First-principles data

BaCaSn$_2$O$_6$ [P4/mmm, No. 123] / r2SCAN meta-GGA / electron band mass: 0.20 mₑ
Zn10SSe8Te [Cm], -3% biaxial strain in the (001) plane / DFT (PBEsol) / electron band mass: 0.10 mₑ
Na2SnCl6 [Fm-3m] / DFT (PBE) / electron band mass: 0.46 mₑ
ZnWO$_4$ [P2/c, No. 13], (001) biaxial strain, ε = +1% / DFT (PBEsol) / electron band mass: 1.19 mₑ
TlPbI2Br [P4/mmm] / DFT-LDA / electron band mass: 0.12 mₑ
Zn2BiNbN4 [Pm] / DFT (PBEsol) / electron band mass: 0.61 mₑ
Cu$_3$Cl$_2$Br [Immm, No. 71] / revPBE / electron band mass: 0.24 mₑ
ZrSSe, 2D form / DFT (PBE) / electron band mass: 0.38 mₑ